First-principles data

1. near-interface Si-O bond (regular, non-defective) in SiO2 on polar-face 4H-SiC, 1.7 Å into the amorphous SiO2 from interface 1, the Si face, (0001), of 4H-SiC against SiO2, total charge 0, reaction: among the atoms of Si-O + HF, a step that breaks F-H and forms Si-F and O-H: DFT-HSE06 (remark: one path at one site in one model; not checked against measurements) reaction energy (final less initial state) 0.91 eV
2. amorphous In-Ga-Zn-O (In:Ga:Zn = 1:2:1), O atom (of a hydroxyl; neighbours Ga at 1.90 Å (which has 4 O), Ga at 1.95 Å (5 O); H at 0.967 Å; 0.97 Å from the defect) at interstitial H (charge +1; as a hydroxyl; nearest metals Ga at 2.4 Å, Ga at 2.5 Å, Zn at 2.9 Å, In at 3.1 Å and Ga at 3.2 Å), broadening of 1 eV, energy axis shifted so the ZnO peak matches experiment: r2SCAN with a full core hole (remark: not checked against measurements; a learned potential made the glass) peak cross-section of the O K-edge absorption (1st of 2 peaks) 1.42 Mb, peak cross-section of the O K-edge absorption (2nd of 2 peaks) 0.54 Mb
3. H3PO4-induced splitting of Si(OH)3-OSi(OH)3 (SiO2 model cluster) at its Si–O bond under aqueous conditions, 2 extra explicit H2O, [etchant] = 1 M, associative pathway: ωB97M-V/SMD//B3LYP-D4 (remark: this method missed its lab check) Gibbs energy barrier at 25 °C (largest rise from the reactants or any minimum reached first) 68.6 kJ/mol, log10 of the Eyring rate per bond in s⁻¹ (25 °C, 1 mol/L of etchant) 0.8, log10 of the second-order Eyring rate constant per bond in L mol⁻¹ s⁻¹ (25 °C, dilute limit) 0.8
4. hydroxylated monoclinic HfO2(001), with 7.6 bridging OH per nm², after adding 7.6 HF per nm², one impact of a neutral 25 eV Ar atom, incident along the normal, on a line that passes 1.80 Å from H 0.1 Å above the top and 0.96 Å from F 0.9 Å below the top, slab at 0 K, at the moment of the greatest force on the projectile: PBEsol on r2SCAN geometries (remark: not checked against measurements; one trajectory, not a mean) potential energy (relative to the slab at rest and the projectile far away) 8.53 eV
5. short-circuited Ru(0001)/wurtzite Al0.67Sc0.33N(0001)/Ru(0001) capacitor, 8 cation planes thick, ordered alloy with zigzag chains of the rarer cation, hcp Ru strained to fit the film, abrupt single-domain model, with 2/3 N added for each outermost cation at its top interface, polarized away from the top interface: r2SCAN+rVV10 (remark: not checked against measurements; includes any change in the interface's reconstruction) energy change from the stoichiometric interface (relative to N2 at 0 K, uncorrected) 0.57 eV per N added
6. Gd,F-codoped polar orthorhombic HfO2 (Pca2₁) with Gd on 12.5% of cation sites and F on 6.25% of anion sites, zero pressure, single Hf28Gd4O60F4 SQS realization, uniform (no nucleation or domain walls) switching through the tetragonal phase: r2SCAN+rVV10 (remark: not checked against measurements) switching barrier 84.7 meV per formula unit, energy of the reversed state relative to the start, with the dopants left in place 31.7 meV per formula unit, spontaneous polarization (half the charge switched along c) 47.8 μC/cm²
7. O vacancy near the interface of an amorphous SiO2 layer on a MoS2 monolayer, at a depth of 5.1 Å in amorphous SiO2 from interface 1, 2-fold coordinated by Si: HSE06+D3(BJ) (remark: one site in one model; not converged with the cell's size; this method missed its lab check) transition level above valence band of monolayer MoS2 (+2/0) 0.16 eV, transition level below conduction band of monolayer MoS2 (+2/0) 1.96 eV, transition level above valence band of amorphous SiO2 (+2/0) 2.89 eV, transition level below conduction band of amorphous SiO2 (+2/0) 4.59 eV
8. pre-reactive complex for the oxidative addition reaction Ru(CH2CHCH2)2 + HCl → RuH(CH2CHCH2)2Cl in the gas phase, 2S+1 = 1: PW6B95-D3(BJ)//ωB97X-D3(BJ) (remark: not checked against measurements) enthalpy at 298 K relative to the separated reactants -36.8 kJ/mol
9. amorphous In-Ga-Zn-O (In:Ga:Zn = 3:2:1), O atom (bonded to 1 In and 2 Zn at 1.93 to 2.06 Å), defect-free quenched configuration #4: LAK on r2SCAN geometries (remark: such values missed their lab check; a learned potential made the glass) quadrupole coupling C_Q of ¹⁷O 3.30 MHz
10. amorphous In-Ga-Zn-O (In:Ga:Zn = 1:3:2), Ga atom (bonded to 4 O; 3.68 Å from the defect) at interstitial H (charge -1; as H on metal; nearest metals Zn at 1.7 Å, Zn at 1.7 Å, Ga at 2.6 Å, Ga at 3.0 Å and Zn at 3.6 Å): DFT-r2SCAN (remark: such values missed their lab check; a learned potential made the glass; usually not the lowest form at this charge) quadrupole coupling C_Q of ⁷¹Ga 16.3 MHz, field-gradient asymmetry η 0.41
11. α-cristobalite SiO2(101) slab bearing 4.9 single silanols (≡Si-OH) per square nanometer of surface, band of the Si-O stretch of O bonded to Hf and Si (mixed with the antisymmetric Hf-O stretch of O bonded to Hf and Si; the lower in wavenumber of 2 such; one mode per cell) at the reacting site after the step Hf-O-H* + SiMe3(NMe2) → Hf-O-SiMe3* + HNMe2 (earlier: HfCl4 binds at O-H and loses Cl as HCl, then H2O replaces the grafted group's Cl with OH, releasing HCl (three times)), cell area 1.6 nm²: rev-vdW-DF2 (remark: such values missed their lab check in r2SCAN+rVV10; another conformer than in r2SCAN+rVV10; the product may have lower forms) harmonic wavenumber 902 cm-1
12. rhombohedral barium metatitanate in R3m, #160, point defect W_i: DFT-r2SCAN (remark: the spin is unsure; a lower state may be missing) unpaired electrons (charge +4) 0.0
13. aqueous-phase oxidation of the germanium–silicon bond in Ge(OH)3-SiH3 (a model cluster for SiGe) using H2O2 as the oxidant along with NH3, +3 explicit H2O, [preassociated etchant] = 1 M, stepwise oxidation: r2SCAN-D4/SMD//B3LYP-D4 (remark: this method missed its lab check; ωB97M-V's barriers for Ge and SiGe are far above those from measured etch rates) Gibbs energy barrier at 25 °C (largest rise from the reactants or any minimum reached first) 32.5 kJ/mol, log10 of the Eyring rate per bond in s⁻¹ (25 °C, 1 mol/L of preassociated etchant) 7.1
14. an α-In2Se3-type monolayer of GaInS3 (S-Ga-S-In-S from the bottom), the polar form is the one with its fourfold metal below, uniform polarization reversal at fixed lattice, starting with the fourfold metal below and sixfold above, s is the path length over all atoms: r2SCAN+rVV10 (remark: not checked against measurements) height of the middle anion above the metals' mean at s = 2.21 Å -0.06 Å, height of the middle anion above the metals' mean at s = 2.55 Å -0.16 Å, height of the middle anion above the metals' mean at s = 2.88 Å -0.27 Å, height of the middle anion above the metals' mean at s = 3.18 Å -0.34 Å, height of the middle anion above the metals' mean at s = 3.51 Å -0.39 Å, height of the middle anion above the metals' mean at s = 3.85 Å -0.42 Å
15. amorphous ternary oxide containing indium and zinc in a mole ratio of 5 to 1, O atom (bonded to 3 In; 2.90 Å from the defect) at an O vacancy holding one H (charge +1; as H on metal; the missing O was bonded to 4 In; nearest metals In at 2.0 Å, In at 2.4 Å, In at 2.5 Å, In at 2.7 Å and Zn at 3.1 Å): DFT-r2SCAN (remark: such values missed their lab check; a learned potential made the glass) quadrupole coupling C_Q of ¹⁷O 2.72 MHz, field-gradient asymmetry η 0.59
16. Ga substituting for Hf near the a-HfO2/a-In3GaZn2O8 interface, at a depth of 0.7 Å in amorphous HfO2 from interface 2, 8-fold coordinated by O: DFT-HSE06 (remark: one site in one model; this method missed its lab check) isotropic O-17 hyperfine coupling of the atom with the most spin (charge state 0) -50.3 MHz
17. Al/P co-substituted Pca2₁ HfO2 (Al on 3.12% of cation sites, P on 3.12% of cation sites), unstressed, disorder represented by a single Hf30AlPO64 quasirandom cell: DFT-HSE06 (remark: not checked against measurements; a more distorted form of the stress-free polar phase is lower) mean optical permittivity 4.32
18. 2H-aluminium nitride, (H_i–Mg_Al) defect complex, charge -1, spin 1/2, about Cs symmetry, nucleus: Al with 4 N at 1.87 to 1.90 Å, 4.0 Å from the atom with the most spin: DFT-HSE06 (remark: this charge is never the stable one; the isotropic part lacks core polarization) principal ²⁷Al hyperfine value (smallest in size) 24.2 MHz, principal ²⁷Al hyperfine value (middle in size) 24.2 MHz, principal ²⁷Al hyperfine value (largest in size) 31.1 MHz
19. an antiparallel bilayer of MgCl2 on HfS2 sliding from AbC AcB to AbC BaC stacking, sites lettered from the bottom, anions in capitals, strained to a common lattice: HSE06-D3(BJ) on r2SCAN+rVV10 geometries (remark: not checked against measurements) change in the electrostatic potential step (vacuum above minus below) -1.1 mV, switchable 2D polarization (half the magnitude of the change in the vertical dipole per area) 0.005 pC/m
20. MgSiO3 glass, one triplet O2 molecule, at one cell's bottleneck, in a ring of 3 Mg, 2 Si and 5 O atoms, centred 1.54 Å from the nearest atom of the undisturbed glass, closest contact O to Mg 1.97 Å: transition-state theory on r2SCAN+rVV10 (remark: not checked against measurements; a learned potential made the glass; bonds of the glass change; the search can miss sites where the gas takes an electron or reacts; the gas is partly an ion, which semilocal DFT favours; a lower path may be missing; uncertain by an order of magnitude or more; a real film may be far more permeable) log10 of the permeability in mol/(m s Pa) (that cell's, dilute gas, 25 °C) -67.2, log10 of the permeability in mol/(m s Pa) (that cell's, dilute gas, 200 °C) -48.3, log10 of the permeability in mol/(m s Pa) (that cell's, dilute gas, 400 °C) -38.7, log10 of the permeability in mol/(m s Pa) (that cell's, dilute gas, 900 °C) -28.9
21. Ti-site W dopant at a head-to-tail 90° domain wall on the (101) plane of tetragonal PbTiO3, defect at (0.5, 0.5, 0.5) in the nonpolar prototype cell, charge +2, areal density on the wall of 1 per 89 Å²: PBEsol on r2SCAN+rVV10 geometries (remark: not checked against measurements; the periodic cell distorts the wall's potential step; uncorrected for its images' field, which can attract the wall) binding energy to the wall (positive if they attract) 0.086 eV, size of its energy difference between the two domains 0.000 eV
22. InAs (F-43m) with Ca on 3.12% of the In sites (5.6×10²⁰ cm⁻³), periodic array of neutral dopants, at the undoped r2SCAN+rVV10 lattice, no spin-orbit coupling: HSE06 on r2SCAN geometries (remark: this method missed its lab check) calculated change in the band gap on doping (between the host-like band edges) 0.090 eV
23. O-site N with added H close to the a-HfO2/a-In2O3 interface, d_int = 2.3 Å (in a-In2O3, from interface #1): DFT-HSE06 (remark: one site in one model; one charge is only metastable; the glass itself may hold the carrier; the passivant doesn't stay bonded at the defect; includes a wider rearrangement of the stack; its depth differs with its charge; this method missed its lab check) transition level above valence band of amorphous In2O3 (+6/+5) 2.44 eV, transition level above valence band of amorphous In2O3 (+5/+4) 2.38 eV
24. reaction Ti(N(CH3)2)2Cl2(g) + 3/2 [AlI3]2(g) + 9/2 H2(g) → TiAl(s) + 2 AlCl(g) + HN(CH3)2(g) + CH3NCH2(g) + 9 HI(g): RPBE//rev-vdW-DF2 (remark: this method missed its lab check, putting depositions too far uphill) electronic reaction energy 13.33 eV, reaction free energy with each gas at 1 bar (200 °C) 8.54 eV, reaction free energy with each gas at 1 bar (300 °C) 7.64 eV, reaction free energy with each gas at 1 bar (400 °C) 6.76 eV
25. gaseous W(vtms)(CO)4⁺, rearranged, cation of: tetracarbonyl(vinyltrimethylsilane)tungsten: ωB97M-V//ωB97X-D3(BJ) ground-state spin multiplicity 2
26. O2* dissociation to 2 O* on CO/Ru(0001) at a coverage of 5.9 CO/nm², surface cell area 1.02 nm²: optB88-vdW//rev-vdW-DF2 (remark: the same calculation in rev-vdW-DF2 missed its lab check on clean surfaces' barriers; any barrier to entering the layer is left out; no saddle, as the path falls straight to the products) energy of the proposed path's top relative to the gas-phase reactant -2.21 eV
27. cubic zinc monoselenide, point defect B_Se, -1 charge state with 2 unpaired e⁻, excluding scattering by free carriers: r2SCAN + T-matrix and Boltzmann transport (remark: this method missed its lab check on dopants that give free carriers; the defect's scattering is probably a little low; leaves out scattering by the defect's spin or reorientation) threshold defect concentration (lowering the lattice thermal conductivity at 300 K by 10%) 3.4e+19 cm⁻³, threshold defect concentration (lowering the lattice thermal conductivity at 300 K by 50%) 5.3e+20 cm⁻³
28. hydroxylated (0001) surface of α-Al2O3 at a bridging OH coverage of 15.3 nm⁻², band of the symmetric Al-C stretch of CH3 bonded to Al (3 modes per cell) at the reacting site after the step O-SiMe3* + Al2Me6 → O-Al2Me5* + SiMe4 (earlier: SiMe3(NMe2) binds at O-H and loses NMe2 as HNMe2), cell area 1.4 nm²: DFT-PBEsol (remark: not checked against measurements; the product may have lower forms; less sure, as it couples to atoms that were held) infrared intensity (per cell, field normal to the surface) 20 km/mol
29. an O vacancy near the interface of monoclinic ZrO2(001) on amorphous SiO2, 0.6 Å into the amorphous SiO2 from interface 2, at a site bonded to 1 Si + 1 Zr: TASK (remark: one site in one model; the same calculation in HSE06 missed its lab check) effective correlation energy U (charge 0) 1.61 eV, effective correlation energy U (charge -1) 0.68 eV
30. P21/c monoclinic Hf0.5Zr0.5O2 in which N occupies 3.12% and F occupies 3.12% of the anion sites, unstressed, disorder represented by a single Hf16Zr16O60N2F2 quasirandom cell: DFT-r2SCAN (remark: not checked against measurements) mean optical permittivity 4.73
31. Hf0.5Zr0.5O2 with the monoclinic P21/c structure and dual cation substitution by La (6.25%) and W (3.12%), unstressed, disorder represented by a single Zr15Hf14La2WO64 quasirandom cell: DFT (LDA) (remark: not checked against measurements) mean optical permittivity 5.23
32. gaseous ZnEt(iBu), name: ethyl(isobutyl)zinc: binary-encounter-Bethe (BEB) theory on Hartree-Fock orbitals with an ωB97M-V threshold (remark: this method missed its lab check) peak total electron-impact ionization cross section 19.2 Å²